- Mg2 S6 Sc1 Ta1 in Fm-3m, #225: PET-OMAD-S (machine-learned potential) frequency of the lowest Γ-point optical mode (negative values denote imaginary frequencies) -210.6 1/cm
- Cl1 P1 Zr1 in P3m1, #156, under biaxial strain of -1.2% in the (0001) plane: r2SCAN+rVV10 calculated band-gap energy 2.09 eV
- La1 Na1 O6 Zr2 in Cm, #8: LDA frequency of the lowest Γ-point optical mode (negative values denote imaginary frequencies) -83.27 1/cm
- Sr2NbSnO6 in P4/mmm: MACE-MPA-0 (machine-learned potential) cell volume per atom 13.8 Å³/atom